Calculated properties

r2SCAN+rVV10 with HSE06 band edges gives MoTeS on Mo0.25W0.75S2 (remark: this method failed a lab check: barrier for holes) a hole barrier from the bottom layer into the top layer of 0.237 eV.

r2SCAN+rVV10 with HSE06 band edges predicts that monolayer Mg(OH)<sub>2</sub> stacked on monolayer In2Se3-tet (remark: this method failed a lab check: barrier for holes) has a hole barrier from the bottom layer into the top layer of 0.165 eV.

r2SCAN+rVV10 with HSE06 band edges predicts that monolayer SnSb<sub>2</sub>Te<sub>4</sub> stacked on monolayer ZrS<sub>3</sub> (remark: this method failed a lab check: barrier for holes) has a hole barrier from the bottom layer into the top layer of -1.53 eV.

r2SCAN+rVV10 with HSE06 band edges gives BiOCl on GeI2 (remark: this method failed a lab check: barrier for holes) a hole barrier from the bottom layer into the top layer of 1.95 eV.

r2SCAN+rVV10 with HSE06 band edges predicts that monolayer LaOBr stacked on monolayer ZrSeS (remark: this method failed a lab check: barrier for holes) has a hole barrier from the bottom layer into the top layer of 1.64 eV.

r2SCAN+rVV10 with HSE06 band edges gives ZrSSe on PtTeSe (remark: this method failed a lab check: barrier for holes) a hole barrier from the bottom layer into the top layer of 0.619 eV.

r2SCAN+rVV10 with HSE06 band edges gives monolayer HfNCl stacked on monolayer WS<sub>2</sub> (remark: this method failed a lab check: barrier for holes) a hole barrier from the bottom layer into the top layer of 1.62 eV.

r2SCAN+rVV10 with HSE06 band edges predicts that monolayer MgBr<sub>2</sub> stacked on monolayer GaSe (remark: this method failed a lab check: barrier for holes) has a hole barrier from the bottom layer into the top layer of 1.73 eV.